First-principles data

With r²SCAN+rVV10 on r²SCAN geometries, we obtain for the recoil ejection of Si from the surface of clean Si0.5Ge0.5(100)-p(2×2) surface with buckled dimers (Si bonded to 3 Ge atoms of the slab and 0.88 Å lower than the highest atom, initial velocity along the outward normal, 1.22 nm² supercell, T = 0 K) (remark: not checked against measurements) a neutral Si removal energy at frozen geometry of 6.10 eV.